Simulation summary

Q: What does r²SCAN give for tetragonal MnPd₁₂Au₃ (space group P4/mmm)?
A: The volume is 15.4 Å3/atom.

Task: estimate the r2SCAN+rVV10 result for Li3Y3TiTe8 (space group R-3m).
Answer: computed band-gap energy 0.49 eV

Task: estimate the r²SCAN result for YPtZnAl2 (space group I4mm).
Answer: reflectance at a wavelength of 450 nm 52 %, reflectance at a wavelength of 550 nm 54 %, reflectance at a wavelength of 633 nm 59 % and reflectance at a wavelength of 650 nm 61 %

Task: estimate the r²SCAN result for YSc2Mg6 (space group P6/mmm).
Answer: ε1 at 633 nm -11 and imaginary permittivity ε″ at 633 nm 14

Task: estimate the HSE result for CaFe4(PO4)4 (space group P1).
Answer: highest Fe on-site moment magnitude within atom-centered spheres 3.88 Bohr magnetons and highest O on-site moment magnitude within atom-centered spheres 0.12 Bohr magnetons

Task: estimate the r2SCAN+rVV10 result for triclinic KAlH₄P₄O₁₄ (space group P1̄).
Answer: average K Bader charge 0.90 e, average Al Bader charge 2.63 e, average H Bader charge 0.68 e, average P Bader charge 3.90 e and average O Bader charge -1.56 e

Q: What does r²SCAN give for orthorhombic SrAgGa₃ (space group Cmcm)?
A: The absorptive part of the interband relative permittivity at 3 eV is 13 and the absorptive part of the interband relative permittivity at 5 eV is 4.9.

Task: estimate the r²SCAN result for Mg2Au4ZnIn (space group R-3m).
Answer: worst-axis ρ0λ 10.8 ×10⁻¹⁶ Ω m²

Task: estimate the r²SCAN result for rhombohedral Y₃Sc₂ (space group R3̄m).
Answer: electronic DOS at the Fermi energy 1.12 per eV per atom

Q: What does r²SCAN give for orthorhombic Sc₅NbRu₆ (space group Immm)?
A: The Nb-site Vzz is 0.65 ×10²¹ V/m², the niobium electric field gradient (EFG) asymmetry parameter is 0.81, the Nb quadrupolar coupling constant CQ (absolute value) is 5.01 MHz and the highest zero-field quadrupole resonance frequency of the Nb nuclei is 0.788 MHz.

Task: estimate the r²SCAN result for rhombohedral La₃Pt₈Zn (space group R3m).
Answer: small-sphere absorption in water over the 400–700 nm range 13 μm²/μm³ and small-sphere absorption in water over the 700–1350 nm range 4.9 μm²/μm³

Task: estimate the r2SCAN+rVV10 result for monoclinic C₃H₆N₄O₅ (space group P2₁/c).
Answer: electron effective mass 8.90 m₀